DFT results

1. SbSe3 (No. 123), (100) slab, 11.6-Å-thick slab: PET-OMAD-S (machine-learned potential) surface energy 0.15 J m-2
2. Ge9Sn2Si (No. 8): GFN1-xTB (tight binding) bulk modulus B_0 69 GPa
3. AgNaClBr (No. 160), (11-20) slab, 8.1-Å-thick slab: HSE06@PBE theoretical E_g^dir 3.755 eV
4. FeSr2O3Cl (No. 129), (100) slab, 7.7-Å-thick slab: PBEsol (remark: not the ground state) DOS within ~0.2 eV of E_F 0.199 states/eV per atom, spin polarization near the Fermi level -70.26 %
5. TiCuAl2 (P4/mmm), (110) surface, 8.1 Å film: rev-vdW-DF2 DOS within ~0.2 eV of E_F 0.572 states/eV per atom
6. GaMnGe (No. 129), (100) slab, 3.9-Å-thick slab: PBEsol (remark: doubtful: it includes the strain energy of another functional's geometry) surface energy 1.44 J m-2
7. Mo2WSi6 (No. 21), (001) slab, 19.7-Å-thick slab: PBE (remark: doubtful: it includes the strain energy of another functional's geometry) surface energy 1.93 J m-2
8. WMoS2Se2 (Pm), Cl substituting for Se (site 1 of 4), 12.5% Cl: GFN1-xTB (tight binding) theoretical energy separation between the highest filled and lowest empty states 0.000 eV
9. MoIrO5 (No. 38): PBE lowest optical-branch frequency at the BZ center (negative for an imaginary mode) 78.62 cm-1
10. ZnMgO2 (No. 156), point defect N(O) (site 5 of 6), 1 of 18 replaced: PBE total spin magnetic moment of the cell 0.989 μB, largest local spin magnetic moment μ_spin 0.684 μB
11. AlGaP2 (No. 156), point defect Ga(i) (q = 0), 36-site supercell, all Δμ = 0 relative to the elemental phases: vdW-DF-C09 (remark: doubtful: it includes the strain energy of another functional's geometry) E_f 2.80 eV
12. In4AlP3Sb2 (Cm), (010) surface, 6.4 Å film: PBEsol theoretical band-gap energy 0.46 eV
13. SiGe (No. 51), (100) slab, slab thickness 4.0 Å, H-passivated: PBE ionization potential 5.05 eV
14. ZnHgSe2 (No. 156): Stillinger-Weber (force field) atomic volume 25.3 Å³ per atom
15. CdPbTe2 (No. 166), point defect Bi(Pb), 1 of 7 replaced: PBE lattice parameter along the a axis 4.492 angstrom, unit cell dimension c 21.89 angstrom, average distance from the dopant site to its 6 nearest neighbors 3.192 angstrom, relative change in volume per atom -0.156 %
16. Si3C (Imm2), (110) surface, 16.1 Å film: r2SCAN vacuum work function 4.62 eV
17. rhombohedral perovskite CoLaO3, (11-20) slab, 5.4-Å-thick slab: r2SCAN ionization potential 4.91 eV
18. Al2GaInPN3 (No. 6): PBEsol (remark: doubtful: it includes the strain energy of another functional's geometry) formation energy per atom -0.44 eV/atom
19. AlInS3 (No. 161): PET-OMat-S (machine-learned potential) formation energy per atom -0.74 eV/atom
20. D019 Co3Mo (No. 194), point defect Ru(Co), 1 of 18 replaced: PBE lattice parameter along the a axis 5.129 angstrom, unit cell dimension c 4.106 angstrom, average distance from the dopant site to its 12 nearest neighbors 2.574 angstrom, relative change in volume per atom 1.544 %
21. Ga6PAs3Sb2 (No. 156), point defect Va(Ga) (q = 0) (site 2 of 6), 36-site supercell, all Δμ = 0 relative to the elemental phases: PET-OMat-S (machine-learned potential) E_f 1.41 eV
22. ZrHfCN (No. 156), (11-20) slab, 4.8-Å-thick slab: PBEsol vacuum work function 3.48 eV
23. Mo2Se3Te (No. 156), point defect Bi(Se) (site 3 of 3), -1.5% biaxial strain in the (0001) plane, 1/12 doping: r2SCAN+D3(BJ) (remark: doubtful: the moment doesn't fit the electron count, so bands are partly filled on this k-mesh) total spin magnetic moment of the cell 0.750 μB, largest local spin magnetic moment μ_spin 0.095 μB
24. NiPdCo (No. 156), (11-20) slab, 5.2-Å-thick slab: PBEsol surface energy 2.17 J m-2